Q: What does r²SCAN+U give for the (1 3 1) surface plane of titanium ruthenium oxide Ti11RuO24 (space group C222) (on: cation)?
A: The H2O adsorption energy at a metal or metalloid cation site is -1.41 eV, the NH3 adsorption energy at a metal or metalloid cation site is -1.96 eV and the cation-site adsorption energy of H2O relative to that of NH3 is 0.55 eV.

Task: estimate the r²SCAN result for B32BrCu2Li6Ti12(0001) (space group R-3m).
Answer: surface energy 0.23 J/m²

Q: What does r²SCAN+rVV10 give for the magnesium zinc oxide Mg2ZnO3 (space group Fddd)?
A: The incompressibility is 178 GPa.

Task: estimate the derived from HSE06, and from the study of doping limits (r²SCAN+rVV10, against HSE06's band edges) result for Al7BeLi3MgSb4Te8 (space group P1).
Answer: Fermi energy range ΔE_F between the two doping limits 0.50 eV